amorphous 2:1:1 indium-gallium-zinc oxide, O atom (bonded to 1 In and 2 Ga; 3.30 Å from the defect) at an O vacancy with one H 2.6 Å away (charge -1; as H on metal; the missing O was bonded to 3 In; the metals nearest to the vacant site are In at 1.7 Å, In at 1.8 Å, In at 2.3 Å, In at 3.1 Å and Ga at 3.4 Å); DFT (r2SCAN) (remark: not checked against measurements; a learned potential made the glass; it may ionize in a larger cell; metals trap two of the electrons, and in HSE06 such forms are almost never as stable as charge +1; without the cell's charged background, about 0.2 eV higher per unit of positive charge; with the core hole its sign may differ); O 1s XPS binding energy shift (initial-state approximation) referenced to the mean of all O sites in the defect-free film: -0.34 eV; change in the atom's initial-state O 1s binding energy on introducing the defect: -0.34 eV